Crystal & Symmetry & Functional & Bulk modulus B [GPa] \\
\hline
LiFe2Si & Fm-3m & PBEsol & 174 \\
K2Mg3GeP4 & C222 & PET-MAD-S 1.6 (machine-learned potential) & 26 \\